DFT results

At the mBEEF level, Ba-site Sr (SrBa) in MgZn2-type Mg<sub>2</sub>Ba (1 in 12) shows a density of states within about 0.4 eV of the Fermi level of 0.752 states/eV per atom.

According to DFT-PBEsol, the NaSO<sub>4</sub>(001) surface (P-1, triclinic) (11.5 Å film) has an electron affinity of 3.3 eV.

According to DFT-PBEsol, Cd2SiO4 (Fddd) has a calculated widest gap near the Fermi level of 1.577 eV and a calculated gap between filled and empty levels of 1.577 eV.

At the DFT-PBEsol level, BaZnBiSb (barium zinc bismuth antimonide) (I4/mmm, tetragonal) shows a calculated band gap of 0.0 eV.